Calculated properties

Q: What does PBEsol on HSE06 geometries give for interstitial H next to interstitial N in monoclinic HfO2 [P21/c] (charge -1, spin 1/2, about C1 symmetry, nucleus: Hf with 7 O at 2.05 to 2.36 Å and 1 N at 2.32 Å, 2.32 Å from the atom with the most spin) (remark: this charge is never the stable one)?
A: The Voronoi spin population of the atom is 0.032 electrons.

Task: estimate the PBEsol on HSE06 geometries result for Reᵢ in Si (charge -1, spin 1, about Td symmetry, nucleus: Si with 4 Si at 2.31 to 2.35 Å, 4.76 Å from the atom with the most spin, mean of 4 alike) (remark: sensitive to the k-mesh).
Answer: Voronoi spin population of the atom 0.017 electrons

Q: What does r2SCAN on HSE06 geometries give for C on N's site next to interstitial O in β-Si3N4 [P63/m] (charge +2, spin 1/2, on the N site with 3 Si at a mean 1.73 Å, about C1 symmetry, nucleus: Si with 3 N at 1.70 to 1.72 Å and 1 C at 1.85 Å, 1.85 Å from the atom with the most spin)?
A: The Voronoi spin population of the atom is -0.004 electrons.

Task: estimate the HSE06 result for B on Si's site next to Ge on Si's site in α-quartz SiO2 [P3221] (charge 0, spin 1/2, about C1 symmetry, nucleus: Si with 4 O at 1.61 to 1.62 Å, 4.35 Å from the atom with the most spin).
Answer: Voronoi spin population of the atom 0.000 electrons

Q: What does DD-PBE0 on HSE06 geometries give for a P(Ge)-v(Si) pair in zincblende Si₀.₅Ge₀.₅ (an ordered alloy, charge 0, spin 1/2, about Cs symmetry, nucleus: Si with 4 Ge at 2.40 to 2.41 Å, 6.1 Å from the atom with the most spin, mean of 2 alike)?
A: The Voronoi spin population of the atom is 0.019 electrons.

Q: What does PBEsol on HSE06 geometries give for an Al(Si)-v(C) pair in 4H-SiC [P6₃mc, #186] (4H polytype, charge 0, spin 1/2, on the hexagonal site of C and the quasi-cubic site of Si, about Cs symmetry, nucleus: Si with 3 C at 1.87 to 1.88 Å, with the most spin)?
A: The Voronoi spin population of the atom is 0.333 electrons.

Q: What does PBEsol on HSE06 geometries give for a P(N)-Fᵢ pair in GaN (charge 0, spin 1/2, about Cs symmetry, nucleus: P with 1 F at 2.07 Å and 4 Ga at 2.25 to 2.35 Å, part of the defect and with the most spin) (remark: this charge is never the stable one)?
A: The Voronoi spin population of the atom is 0.353 electrons.

Q: What does r2SCAN on HSE06 geometries give for a Cu(Zn)-F(O) pair in ZnO (charge +1, spin 1/2, about Cs symmetry, nucleus: Cu with 3 O at 1.87 to 1.90 Å, part of the defect and with the most spin)?
A: The Voronoi spin population of the atom is 0.646 electrons.

Q: What does DD-PBE0 on HSE06 geometries give for Mg(Sn) in rutile SnO₂ [P4₂/mnm, #136] (charge 0, spin 1, about C2v symmetry, nucleus: Sn with 6 O at 2.03 to 2.08 Å, 3.58 Å from the atom with the most spin, mean of 4 alike)?
A: The Voronoi spin population of the atom is 0.000 electrons.

Task: estimate the r2SCAN on HSE06 geometries result for a v(O)-v(Zr) pair in m-ZrO₂ (charge -3, spin 1/2, on the O site with 3 Zr at a mean 2.09 Å, about C1 symmetry, nucleus: O with 4 Zr at 2.16 to 2.28 Å, 2.25 Å from the atom with the most spin).
Answer: Voronoi spin population of the atom 0.013 electrons

Q: What does r2SCAN on HSE06 geometries give for C on Al's site next to interstitial O in alpha-Al2O3 [R-3c] (charge 0, spin 1/2, about C1 symmetry, nucleus: Al with 6 O at 1.80 to 2.02 Å, 1.86 Å from the atom with the most spin) (remark: this charge is never the stable one)?
A: The Voronoi spin population of the atom is -0.004 electrons.

Task: estimate the PBEsol on HSE06 geometries result for Cu(C) in diamond (C) (charge -1, spin 1, about C2v symmetry, nucleus: Cu with 8 C at 1.76 to 2.49 Å, part of the defect and with the most spin).
Answer: Voronoi spin population of the atom 0.551 electrons